[r2SCAN meta-GGA] Cd₂PbZnSTe₃ (space group #38), on the lattice of Cd2HgZnSTe3 (remark: without LO-TO splitting): highest zone-center phonon frequency = 250 cm⁻¹
[HISS] NaNiCl₃ (space group #148) (remark: without LO-TO splitting): highest zone-center phonon frequency = 270 cm⁻¹
[DFT (PBEsol)] Y3RuAl3Si2 (space group P-62m) (remark: without LO-TO splitting): highest zone-center phonon frequency = 349 cm⁻¹
[DFT (PBEsol)] RbMgAgTe₂ (space group #119) (remark: without LO-TO splitting): highest zone-center phonon frequency = 255 cm⁻¹
[rVV10] ZrVI₆ (space group #162) (remark: not the ground state; without LO-TO splitting): highest zone-center phonon frequency = 204 cm⁻¹
[DFT (PBEsol)] KAsF4 (space group C2), +0.75% biaxial strain in the (001) plane (remark: without LO-TO splitting): highest zone-center phonon frequency = 589 cm⁻¹
[PET-OMat-S (machine-learned potential)] Li₂TlSbBr₆ (space group #148) (remark: without LO-TO splitting): highest zone-center phonon frequency = 240 cm⁻¹
[MACE-MPA-0 (machine-learned potential)] TiTa4 (space group R-3m) (remark: without LO-TO splitting): highest zone-center phonon frequency = 178 cm⁻¹